{"formula": "RuSi", "sg": "Pm-3m", "case": "Nb on Si's site, rich limits set by the pure elements or spontaneous vacancies, ignoring other compounds", "xc": "RPBE on r2SCAN geometries", "remark": "not checked against measurements; may not be converged with the cell's size", "solution energy (Ru-rich, Nb from bulk Nb) [eV]": 0.57, "solution energy (Si-rich, Nb from bulk Nb) [eV]": 1.04}
{"formula": "amorphous La2Hf2O7 with one added Co atom", "case": "charge q = +3, EF − E_VBM = Eg/2, mean of the per-cell minimum-energy sites", "xc": "PBEsol on r2SCAN geometries", "remark": "not checked against measurements; a learned potential made the glass; the glass settled further in some cells", "solution energy (against bulk Co) [eV]": 2.38, "solution energy (against a free Co atom) [eV]": -3.44}
{"formula": "tetragonal niobium trialuminide", "sg": "I4/mmm", "case": "S at a vacancy trap on the Al sublattice, lowest-energy V_Al site, S coordination: 4 Nb + 8 Al, incl. E_f(V_Al), μ_S from H2S with H2 released, μ_Al from pure Al", "xc": "r2SCAN meta-GGA", "remark": "not checked against measurements", "solution energy (without zero-point energy) [eV]": 2.06, "solution energy (with zero-point energy) [eV]": 1.97}
{"formula": "orthorhombic rhodium monosilicide", "sg": "Pnma", "case": "Ir atom occupying a Rh lattice site (Ir_Rh), chemical-potential range limited by precipitation of the pure elements or by vacancies forming spontaneously, without other compounds as competing phases", "xc": "PBEsol on r2SCAN geometries", "remark": "not checked against measurements", "solution energy (Rh-rich, Ir from bulk Ir) [eV]": 0.25, "solution energy (Si-rich, Ir from bulk Ir) [eV]": -1.52}